DFT results

At the the study of doping limits (r2SCAN+rVV10, against HSE06's band edges) level, PtGeSe (space group Pca2_1) shows an E_C − E_F at the n-type doping limit of -0.88 eV and a p-type Fermi-level pinning energy above the valence-band maximum of -0.47 eV.
At the the study of doping limits (r2SCAN, against HSE06's band edges) level, ordered Hg0.5Cd0.5Te0.5S0.5 (space group R3m) shows an E_C − E_F at the n-type doping limit of -0.45 eV and a p-type Fermi-level pinning energy above the valence-band maximum of -0.46 eV.
According to the study of doping limits (r2SCAN, against HSE06's band edges), PbAs2O6 (space group P-31m) has an E_C − E_F at the n-type doping limit of 1.03 eV and a p-type Fermi-level pinning energy above the valence-band maximum of 0.61 eV.
According to the study of doping limits (r2SCAN, against HSE06's band edges), ordered In0.5GaAl0.5O3 (space group C2/c) has an E_C − E_F at the n-type doping limit of -0.71 eV.
According to the study of doping limits (r2SCAN+rVV10, against HSE06's band edges), Cu2CdSnTe2Se2 (space group Fmm2) has an E_C − E_F at the n-type doping limit of 0.125 eV and a p-type Fermi-level pinning energy above the valence-band maximum of -0.10 eV.
At the the study of doping limits (r2SCAN+rVV10, against HSE06's band edges) level, wurtzite-kesterite Ag2ZnSiS4 shows an E_C − E_F at the n-type doping limit of 1.24 eV and a p-type Fermi-level pinning energy above the valence-band maximum of 0.33 eV.
According to the study of doping limits (r2SCAN, against HSE06's band edges), BiAl(BO3)2 (space group C2) has an E_C − E_F at the n-type doping limit of 1.14 eV.
At the the study of doping limits (r2SCAN, against HSE06's band edges) level, BaCu2Te2 (space group Pnma) shows an E_C − E_F at the n-type doping limit of 1.10 eV and a p-type Fermi-level pinning energy above the valence-band maximum of -0.56 eV.
At the the study of doping limits (r2SCAN+rVV10, against HSE06's band edges) level, Li3Sb (space group Fm-3m) shows an E_C − E_F at the n-type doping limit of 0.04 eV and a p-type Fermi-level pinning energy above the valence-band maximum of -0.89 eV.
According to the study of doping limits (r2SCAN, against HSE06's band edges), BeGeAs2 (space group I-42d) has an E_C − E_F at the n-type doping limit of 0.12 eV and a p-type Fermi-level pinning energy above the valence-band maximum of -0.46 eV.
According to the study of doping limits (r2SCAN+rVV10, against HSE06's band edges), Cd2ZnSe3 (space group Imm2) has an E_C − E_F at the n-type doping limit of -0.62 eV and a p-type Fermi-level pinning energy above the valence-band maximum of -0.29 eV.
According to the study of doping limits (r2SCAN+rVV10, against HSE06's band edges), Bi2Sn3Te6 (space group R-3m) has an E_C − E_F at the n-type doping limit of 0.41 eV and a p-type Fermi-level pinning energy above the valence-band maximum of -0.20 eV.
According to the study of doping limits (r2SCAN, against HSE06's band edges), Bi2O3 (space group Pccn) has an E_C − E_F at the n-type doping limit of 0.51 eV and a p-type Fermi-level pinning energy above the valence-band maximum of 1.18 eV.
According to the study of doping limits (r2SCAN, against HSE06's band edges), Al2SiTe (space group I-42d) has an E_C − E_F at the n-type doping limit of 0.06 eV and a p-type Fermi-level pinning energy above the valence-band maximum of 0.49 eV.
At the the study of doping limits (r2SCAN, against HSE06's band edges) level, CdIn2SiAs4 (space group I-42m) shows an E_C − E_F at the n-type doping limit of -0.103 eV and a p-type Fermi-level pinning energy above the valence-band maximum of 0.24 eV.
According to the study of doping limits (r2SCAN+rVV10, against HSE06's band edges), SrCaSn (space group Pnma) has an E_C − E_F at the n-type doping limit of -0.78 eV and a p-type Fermi-level pinning energy above the valence-band maximum of -0.68 eV.